Calculations on the Ba_{i}^{0} defect in CuBaAs (P2_13) (pure-element reservoirs, 24-atom supercell) with r²SCAN yield a formation energy E_f of 3.98 eV.
Calculations on a neutral Hg interstitial in CdHgZn3Te5 (Cm) (30-atom cell, from the pure elements) with GGA-PBEsol yield a formation energy E_f of 1.51 eV.
With r2SCAN+SOC, we obtain for a neutral N vacancy (next to 4 Hf and 2 Sc) in Sc3Hf5N8 (R-3m) (32-atom cell, from the pure elements) (remark: doubtful: it includes the strain energy of another functional's geometry) a formation energy E_f of 3.98 eV.
With PET-OMat-S (machine-learned potential), we obtain for a neutral Se vacancy (next to 4 Mg) in BaMg2MnSe4 (P21/m) (32-atom cell, from the pure elements) a formation energy E_f of 3.01 eV.
Calculations on a neutral Rb interstitial in Rb2LiCdF6 (Fm-3m) (40-atom cell, from the pure elements) with HSE (remark: doubtful: it includes the strain energy of another functional's geometry) yield a formation energy E_f of -2.11 eV.
With r2SCAN+D3(BJ)-ATM, we obtain for the Zr_{Sc}^{0} defect in Zr2Hf3Sc (P-62m) (pure-element reservoirs, 48-atom supercell) a formation energy E_f of 0.11 eV.
Calculations on the V_{F}^{0} defect in HfAsO4F (C2/m) (pure-element reservoirs, 28-atom supercell) with WC (remark: doubtful: it includes the strain energy of another functional's geometry) yield a formation energy E_f of 4.40 eV.
With GGA-PBEsol, we obtain for the Ge_{Sn}^{0} defect (site 2 of 5) in Sn5Ge2Si5 (P1) (pure-element reservoirs, 24-atom supercell) a formation energy E_f of -0.07 eV.
With GGA-PBEsol, we obtain for the V_{Au}^{0} defect (site 3 of 4) in Al3Au8La3 (P-1) (pure-element reservoirs, 28-atom supercell) a formation energy E_f of 1.72 eV.
With MACE-MPA-0 (machine-learned potential), we obtain for a neutral S-on-Pb antisite (site 1 of 3) in Pb5SnS6 (C2/m) (36-atom cell, from the pure elements) a formation energy E_f of 1.79 eV.
Calculations on the Vac_{V}^{0} defect in Zn6CuV (P4/mmm) (pure-element reservoirs, 32-atom supercell) with optB88-vdW (remark: doubtful: it includes the strain energy of another functional's geometry) yield a formation energy E_f of 0.44 eV.
Calculations on the Ga_{As}^{0} defect (site 1 of 2) in Ga6NP3As2 (Pm) (pure-element reservoirs, 24-atom supercell) with HSE (remark: doubtful: it includes the strain energy of another functional's geometry) yield a formation energy E_f of 2.35 eV.
With r2SCAN+D3(BJ)-ATM, we obtain for the Ga_{i}^{0} defect in GaBAs2 (I-42d) (pure-element reservoirs, 64-atom supercell) (remark: doubtful) a formation energy E_f of 4.99 eV.
Calculations on the In_{i}^{0} defect in ordered In0.8Ga0.2N (Imm2) (pure-element reservoirs, 30-atom supercell) with GGA-PBEsol yield a formation energy E_f of 5.36 eV.
With r2SCAN+rVV10, we obtain for the Sb_{Ti}^{0} defect (14-fold site) in CoTi6Sb2 (P-62m) (pure-element reservoirs, 27-atom supercell) a formation energy E_f of 0.70 eV.
Calculations on the V_{Mo}^{0} defect in MoNbS2Se2 (P-6m2) (pure-element reservoirs, 24-atom supercell) with r2SCAN+D3(BJ) yield a formation energy E_f of 5.50 eV.
Calculations on the Vac_{S}^{0} defect (next to 1 Mo and 2 V) in a sheet of VMoS4 (pure-element reservoirs, 36-atom supercell) with HSE (remark: doubtful: it includes the strain energy of another functional's geometry) yield a formation energy E_f of 1.61 eV.
With HSE, we obtain for the Ga_{i}^{0} defect in Al3GaInP5 (Cm) (pure-element reservoirs, 30-atom supercell) (remark: doubtful: it includes the strain energy of another functional's geometry) a formation energy E_f of 3.68 eV.
Calculations on the V_{Ti}^{0} defect in AuTi2 (I4/mmm) (27-atom simulation cell, Ti-rich chemical potentials) with GGA-PBEsol yield a formation energy E_f of 2.85 eV.
Calculations on the V_{La}^{0} defect in LaLuO2 (R-3m) (pure-element reservoirs, 28-atom supercell) with GGA-PBEsol yield a formation energy E_f of 1.31 eV.
Calculations on the Vac_{Ni}^{0} defect in NiVSrAs2 (I-4m2) (pure-element reservoirs, 25-atom supercell) with AM05 (remark: doubtful: it includes the strain energy of another functional's geometry) yield a formation energy E_f of 1.12 eV.
Calculations on the V_{Th}^{0} defect in IrThSi3 (I4mm) (pure-element reservoirs, 25-atom supercell) with HSE (remark: doubtful: it includes the strain energy of another functional's geometry) yield a formation energy E_f of 4.09 eV.
With optPBE-vdW, we obtain for the Pd_{i}^{0} defect in Ni4Pd3IrSi8 (Cm) (pure-element reservoirs, 32-atom supercell) (remark: doubtful: it includes the strain energy of another functional's geometry) a formation energy E_f of 1.01 eV.
With GGA-PBEsol, we obtain for the V_{Ti}^{0} defect (14-fold site) in Al6Ti7 (R-3m) (52-atom simulation cell, Ti-rich chemical potentials) a formation energy E_f of 2.19 eV.